Calculated properties

r²SCAN+rVV10 predicts that the reaction Et* + H* → C2H6 (ligand's removal by adsorbed hydrogen; following C2H6 → Et* + H*) on clean (110) surface of Ta (1.23 nm² supercell) has a TS distance between the H and C atoms that become bonded of 1.32 angstrom, a TS bond length r(H–Ta), shortest of 3 bonds broken in the reaction of 2.08 angstrom, a TS bond length r(H–Ta), longest of 3 bonds broken in the reaction of 3.64 angstrom, a TS bond length r(C–Ta), shortest of 4 bonds broken in the reaction of 2.43 angstrom, a TS bond length r(C–Ta), longest of 4 bonds broken in the reaction of 3.54 angstrom and a lower bound on the TS imaginary frequency of 666 cm^-1. r²SCAN+rVV10 predicts that the reaction O-H* + BEt3 → O-BEt2* + C2H6 (first ligand exchange) on hydroxylated α-Al₂O₃(0001) slab carrying 15.3 bridging OH groups per square nanometre (cell area 1.37 nm²) (remark: other bonds change too) has a saddle-point distance R(H···C) of the bond formed in the reaction of 1.49 angstrom, a saddle-point distance R(B···O) of the bond formed in the reaction of 1.52 angstrom, a saddle-point distance R(O···H) of the bond broken in the reaction of 1.16 angstrom, a saddle-point distance R(B···C) of the bond broken in the reaction of 1.95 angstrom and a TS imaginary frequency (lower bound) of 706 cm^-1. r²SCAN+rVV10 gives the reaction Si-N-H* + AlMe3 → Si-N-AlMe2* + CH4 (next cycle's ligand exchange; following N-H* + SiCl4 → N-SiCl3* + HCl and then N-SiCl3* + NH3 → N-SiCl2(NH2)* + HCl and then N-SiCl2(NH2)* + NH3 → N-SiCl(NH2)2* + HCl and then N-SiCl(NH2)2* + NH3 → N-Si(NH2)3* + HCl; the grafted Si is bonded to one NH of the surface) on β-Si3N4(0001) with 6.0 NH2 and 6.0 NH per nm² (1.50 nm² cell) a saddle-point distance R(H···C) of the bond formed in the reaction of 1.44 angstrom, a saddle-point distance R(Al···N) of the bond formed in the reaction of 1.91 angstrom, a saddle-point distance R(N···H) of the bond broken in the reaction of 1.34 angstrom, a saddle-point distance R(Al···C) of the bond broken in the reaction of 2.16 angstrom and a TS imaginary frequency (lower bound) of 1338 cm^-1. r²SCAN+rVV10 gives the reaction O-InEt2* + H2O → O-InEt(OH)* + C2H6 (co-reactant's ligand exchange; following O-H* + InEt3 → O-InEt2* + C2H6; the grafted In is bonded to two O of the surface) on amorphous InGaZnO₄ with a surface OH density of 6.9 nm⁻² (cell area 1.16 nm²) (remark: one patch of a glass that a learned potential made; other bonds change too) a saddle-point distance R(H···C) of the bond formed in the reaction of 1.37 angstrom, a saddle-point distance R(In···O) of the bond formed in the reaction of 3.11 angstrom, a saddle-point distance R(O···H) of the bond broken in the reaction of 1.28 angstrom, a saddle-point distance R(In···C) of the bond broken in the reaction of 2.42 angstrom and a TS imaginary frequency (lower bound) of 1136 cm^-1. r²SCAN+rVV10 gives the reaction AsH3(g) + CH3* → AsH2* + CH4(g) (exchange with a surface group; the molecule's H atom bonds to the surface group's C atom, and the rest of the molecule stays on the surface) at a surface Ga atom on otherwise adsorbate-free GaP(001) in the 2×4 mixed-dimer structure (H bonded to a neighbouring P, A = 2.36 nm² per cell) a TS distance between the H and C atoms that become bonded of 1.42 angstrom, a R(As-H) in the transition-state geometry, bond broken of 1.85 angstrom, a R(Ga-C) in the transition-state geometry, bond broken of 2.18 angstrom and a lower bound on the TS imaginary frequency of 1178 cm^-1.